Simulation summary

When the initial uptake of HfCl4 after the inhibitor acetylacetone (enol) (100 Pa; a layer with a one-molecule gap in each cell wherever it stays) on amorphous Si₃N₄ with 4.3 NH₂/nm² and 4.3 NH/nm² vs amorphous SiO₂ with 4.1 OH/nm² (precursor gas at 10 Pa) is calculated with transition-state theory on r2SCAN+rVV10 (no better than guessing on published processes) (remark: this method missed its lab check on sticking probabilities; first steps on ideal surfaces, not a film's selectivity; one patch of a glass that a learned potential made; the slab has a lower form; this approach missed its lab check on selectivity; uptake on Si3N4 may be too high), the orders of magnitude by which the uptake rate on Si₃N₄ exceeds that on SiO₂ at 150 °C is 0.0, the orders of magnitude by which the uptake rate on Si₃N₄ exceeds that on SiO₂ at 250 °C is 0.0 and the orders of magnitude by which the uptake rate on Si₃N₄ exceeds that on SiO₂ at 350 °C is 0.0.